Calculated properties

DFT (LDA) predicts that a (001)-oriented slab of Mo (about 11 Å thick, with Ta for the outermost Mo) has an average DOS within approximately ±0.2 eV of the Fermi level of 0.979 states/eV per atom.

DFT-PBE predicts that the monoclinic Al3Cu(0 1 0) surface (space group C2/m, #12) (7.0 Å film) (remark: doubtful: the k-mesh, or the interpolation on it, may be too coarse) has an average DOS within approximately ±0.2 eV of the Fermi level of 0.405 states/eV per atom.

DFT-PBEsol predicts that the tetragonal GeMoSi(1 1 0) surface (space group I4mm, #107) (11.6 Å film) has an average DOS within approximately ±0.2 eV of the Fermi level of 0.558 states/eV per atom.

DFT-PBEsol gives the (100) surface of W3Ge2Si4 (space group C2/m) (17.9 Å film) an average DOS within approximately ±0.2 eV of the Fermi level of 0.277 states/eV per atom.

DFT (LDA) gives the orthorhombic Mo5Nb(0 1 0) surface (space group Cmmm, #65) (6.7 Å film) an average DOS within approximately ±0.2 eV of the Fermi level of 0.968 states/eV per atom.

DFT-r2SCAN predicts that hexagonal Co3Fe (space group P-6m2, #187) has an average DOS within approximately ±0.2 eV of the Fermi level of 0.890 states/eV per atom, an average Fermi velocity of 2.893 10⁵ m/s, a DOS spin polarization near E_F of -71.37 % and a largest on-site spin moment of 2.740 μ_B.

PBE+D3(BJ) gives 2H-S2Ta an average DOS within approximately ±0.2 eV of the Fermi level of 0.742 states/eV per atom.

DFT-PBE gives the orthorhombic Ge2NiZr(1 0 0) surface (space group Pmn2_1, #31) (7.9 Å film) an average DOS within approximately ±0.2 eV of the Fermi level of 0.536 states/eV per atom.

vdW-DF-cx gives the tetragonal AlCo2Ti(1 1 0) surface (space group P4/mmm, #123) (6.2 Å film) an average DOS within approximately ±0.2 eV of the Fermi level of 0.578 states/eV per atom.

DFT-PBEsol predicts that monoclinic Co2Fe5Ni3 (space group P2/m, #10) has an average DOS within approximately ±0.2 eV of the Fermi level of 0.949 states/eV per atom, a DOS spin polarization near E_F of -35.95 % and a largest on-site spin moment of 2.518 μ_B.

r2SCAN+rVV10 gives the (100) surface of TiSi (space group Cmmm) (5.4 Å film) an average DOS within approximately ±0.2 eV of the Fermi level of 0.755 states/eV per atom.

DFT-r2SCAN predicts that orthorhombic B3V2 (space group Cmcm, #63) has an average DOS within approximately ±0.2 eV of the Fermi level of 0.383 states/eV per atom.